Computed values

1. Sr2CaWO6 (P21/c): r²SCAN rms displacement at 298 K (W, a) 0.059 Å, rms displacement at 298 K (W, b) 0.059 Å, rms displacement at 298 K (W, c) 0.059 Å, rms displacement at 298 K (O, a) 0.092 Å, rms displacement at 298 K (O, b) 0.094 Å, rms displacement at 298 K (O, c) 0.094 Å
2. ZnAlCrS4 (Imma): r²SCAN rms displacement at 298 K (Cr, a) 0.073 Å, rms displacement at 298 K (Cr, b) 0.070 Å, rms displacement at 298 K (Cr, c) 0.072 Å, rms displacement at 298 K (S, a) 0.076 Å, rms displacement at 298 K (S, b) 0.076 Å, rms displacement at 298 K (S, c) 0.076 Å